Simulation summary

Formula  Space group  System  Theory  Remark  Result
Zr₄GaC₂  Cmcm  Hf incorporated on the Zr sublattice (Hf_Zr) (4-fold site), 1 out of 24  MS-PBEl  -  density of states within about 0.4 eV of the Fermi level 0.488 states/eV per atom
SrNiH₆  R3̄m  (112̄0) face, slab thickness = 7.0 Å  r2SCAN  -  ionization energy 5.70 eV
Ba₂MgCu₃As₄  P4̄m2  neutral As vacancy (V_As) (site 3 of 3), 30-atom simulation cell  PBEsol  -  density of states within about 0.4 eV of the Fermi level 0.170 states/eV per atom
Ag2Fe2Rh8AlGa3  I4/mmm  -  PBEsol+DMFT  -  largest lasting moment of a d shell in the paramagnet 2.960 μB; largest instantaneous moment of a d shell 3.102 μB
ZrTaSi  -  thin film exposing the (001) face, around 7 Å in thickness, indices relative to the ordered structure's axes, outermost Zr exchanged for Hf  LDA  -  density of states within about 0.2 eV of the Fermi level 0.559 states/eV per atom
Ag3NO3Se  R3c  Mn substituting for Ag, 1 in 12  PBEsol+DMFT  -  largest lasting moment of a d shell in the paramagnet 4.805 μB; largest instantaneous moment of a d shell 4.825 μB
Zr₃GeO₈  I4̄2m  Ag incorporated on the Zr sublattice (Ag_Zr) (8-fold site), 1 out of 6  DD-r2SCANH  doubtful: the k-mesh, or the interpolation on it, may be too coarse  computed gap between filled and empty levels 0.794 eV
BaPdSnSi₂  I4mm  -  HSE06  -  density of states within about 0.4 eV of the Fermi level 0.294 states/eV per atom
FeAsSe  P2₁/c  (010) face, slab thickness = 11.6 Å  HISS  -  electron affinity 4.61 eV
HfRuNiSi₂  I4̄m2  (100) face, slab thickness = 3.8 Å  r2SCAN  -  computed band gap 0.00 eV
ZrTi₂PtSi₄  Pm  Au incorporated on the Pt sublattice (Au_Pt), 1 out of 4  r2SCAN-L  -  density of states within about 0.4 eV of the Fermi level 0.569 states/eV per atom
HfZrMoZn  P4mm  (110) face, slab thickness = 11.9 Å  r2SCAN-L  -  density of states within about 0.2 eV of the Fermi level 1.027 states/eV per atom